Simulation summary

4H-SiC:Ga (P63mc, [Ga] = 1.3×10²¹ cm⁻³, 2.78% of Si sites) (neutral impurity under periodic boundary conditions, hexagonal-layer site surrounded by 4 C, site-symmetry group 3m, cell held at the undoped r2SCAN lattice, without spin-orbit coupling) was studied in LAK on r²SCAN geometries (remark: the same calculation in HSE06 missed its lab check; another form is close in energy, and other methods may prefer it), where its calculated energy gap change of the dopant-free host with an equal number of holes in a homogeneous neutralizing background equals 0.035 eV, its optical effective mass for the same hole doping modelled by a uniform neutralising background instead of dopants equals 1.06 m₀ and its unscreened plasma frequency ħω_p (undoped host, same hole density, compensating jellium) equals 1.32 eV.
2H-WSe2 (P63/mmc) with 6.25% of the Se atoms replaced by P (2.0×10²¹ cm⁻³) (layered bulk, neutral dopants in a periodic supercell, undoped r2SCAN+rVV10 lattice parameters, without SOC) was studied in TASK on r²SCAN+rVV10 geometries (remark: the same calculation in HSE06 missed its lab check), where its calculated energy gap change of the dopant-free host with an equal number of holes in a homogeneous neutralizing background equals 0.008 eV.
Within HSE06 on r²SCAN geometries, 4H-SiC:Bi (P63mc, [Bi] = 3.0×10²¹ cm⁻³, 6.25% of Si sites) (uncharged dopants in a regular array, each on a quasi-cubic site next to 4 carbon atoms, r2SCAN lattice as before doping, 3m symmetry at the dopant, SOC ignored) (remark: this method missed its lab check; another form is close in energy, and other methods may prefer it) is found to have a calculated shift in band-gap energy when the undoped host is given as many electrons, balanced by a uniform positive background charge of -0.092 eV, an optical effective mass for the same electron doping modelled by a uniform neutralising background instead of dopants of 0.482 m₀ and an unscreened Drude plasma energy with the dopants replaced by jellium at the same free-electron density of 2.94 eV.
Within HSE06 on r²SCAN geometries, InGaZnO4 (R3m) with Lu on 25% of the Zn sites (3.1×10²¹ cm⁻³) (crystal with Ga and Zn in separate layers, periodic array of neutral dopants, at the undoped r2SCAN lattice, no spin-orbit coupling) (remark: this method missed its lab check) is found to have a calculated shift in band-gap energy when the undoped host is given as many electrons, balanced by a uniform positive background charge of -0.244 eV, a blue shift of the absorption edge of the undoped host at the same electron concentration in jellium of 1.878 eV, an optical effective mass for the same electron doping modelled by a uniform neutralising background instead of dopants of 0.610 m₀ and an unscreened Drude plasma energy with the dopants replaced by jellium at the same free-electron density of 2.63 eV.
phosphorus-doped 4H-SiC (P6_3mc) with [P_C] = 3.8×10²⁰ cm⁻³ (0.781% of that sublattice) (uncharged dopants in a regular array, each on a quasi-cubic site next to 4 silicon atoms, r2SCAN lattice as before doping, 3m symmetry at the dopant, SOC ignored) was studied in TASK on r²SCAN geometries (remark: the same calculation in HSE06 missed its lab check; another form is close in energy, and other methods may prefer it), where its calculated shift in band-gap energy when the undoped host is given as many electrons, balanced by a uniform positive background charge equals -0.010 eV, its optical effective mass for the same electron doping modelled by a uniform neutralising background instead of dopants equals 0.390 m₀ and its unscreened Drude plasma energy with the dopants replaced by jellium at the same free-electron density equals 1.16 eV.
Within LAK on r²SCAN geometries, zirconium-doped R3m InGaZnO4 with a dopant concentration of 1.4×10²¹ cm⁻³ (11.1% of the gallium sites) (crystalline, separate Ga and Zn layers, periodic dopants (q = 0), undoped r2SCAN cell, w/o SOC) (remark: the same calculation in HSE06 missed its lab check) is found to have a calculated shift in band-gap energy when the undoped host is given as many electrons, balanced by a uniform positive background charge of 0.017 eV, a blue shift of the absorption edge of the undoped host at the same electron concentration in jellium of 1.343 eV, an optical effective mass for the same electron doping modelled by a uniform neutralising background instead of dopants of 0.465 m₀ and an unscreened Drude plasma energy with the dopants replaced by jellium at the same free-electron density of 2.01 eV.
InAs (F-43m) with Sn on 3.7% of the In sites (6.6×10²⁰ cm⁻³) (periodic array of neutral dopants, at the undoped r2SCAN+rVV10 lattice, no spin-orbit coupling) was studied in TASK on r²SCAN geometries (remark: the same calculation in HSE06 missed its lab check), where its calculated shift in band-gap energy when the undoped host is given as many electrons, balanced by a uniform positive background charge equals -0.023 eV.
Within LAK on r²SCAN geometries, a 3C-SiC crystal (F-43m) with 3.0×10²¹ tellurium atoms per cubic centimeter incorporated on 6.25% of its silicon sites (non-SOC calculation, ordered array of neutral impurities, host at its undoped r2SCAN lattice constants) (remark: the same calculation in HSE06 missed its lab check) is found to have a calculated shift in band-gap energy when the undoped host is given as many electrons, balanced by a uniform positive background charge of -0.204 eV, an optical effective mass for the same electron doping modelled by a uniform neutralising background instead of dopants of 0.457 m₀ and an unscreened Drude plasma energy with the dopants replaced by jellium at the same free-electron density of 4.27 eV.
InGaZnO4:Ti (R3m) at a doping concentration of 7.7×10²⁰ cm⁻³ (6.25% of Zn replaced) (crystalline, separate Ga and Zn layers, periodic dopants (q = 0), undoped r2SCAN cell, w/o SOC) was studied in TASK on r²SCAN geometries (remark: the same calculation in HSE06 missed its lab check), where its calculated shift in band-gap energy when the undoped host is given as many electrons, balanced by a uniform positive background charge equals -0.039 eV, its blue shift of the absorption edge of the undoped host at the same electron concentration in jellium equals 1.337 eV, its optical effective mass for the same electron doping modelled by a uniform neutralising background instead of dopants equals 0.503 m₀ and its unscreened Drude plasma energy with the dopants replaced by jellium at the same free-electron density equals 2.05 eV.
Within LAK on r²SCAN geometries, In-site-doped InAs (F-43m) with 5.6×10²⁰ Si atoms per cm³ (3.12% of that sublattice) (periodic doping, neutral charge state, lattice vectors held at pristine r2SCAN+rVV10 values, SOC off) (remark: the same calculation in HSE06 missed its lab check) is found to have a calculated shift in band-gap energy when the undoped host is given as many electrons, balanced by a uniform positive background charge of -0.007 eV.
Within r2SCAN, Si3Ge (P-4m2) doped with gallium to 3.8×10²⁰ cm⁻³ (1.04% of the silicon sites) (ordered alloy, periodic array of neutral dopants, site beside 2 Si and 2 Ge, at the undoped r2SCAN lattice, site symmetry mm2, no spin-orbit coupling) (remark: the same calculation in HSE06 missed its lab check; another form is close in energy, and other methods may prefer it) is found to have a calculated energy gap change of the dopant-free host with an equal number of holes in a homogeneous neutralizing background of 0.008 eV, an optical effective mass for the same hole doping modelled by a uniform neutralising background instead of dopants of 0.324 m₀ and an unscreened plasma frequency ħω_p (undoped host, same hole density, compensating jellium) of 1.27 eV.
Within HSE06 on r²SCAN geometries, SiGe (F-43m) with Bi on 6.25% of the Ge sites (1.5×10²¹ cm⁻³) (ordered alloy, periodic array of neutral dopants, at the undoped r2SCAN lattice, no spin-orbit coupling) (remark: this method missed its lab check) is found to have a calculated shift in band-gap energy when the undoped host is given as many electrons, balanced by a uniform positive background charge of -0.057 eV.